Computed values

Task: estimate the PBEsol+D3(BJ) result for the (110) BaMgH4 surface in Cmcm, orthorhombic (7.9 Å film).
Answer: calculated band gap Eg 2.2 eV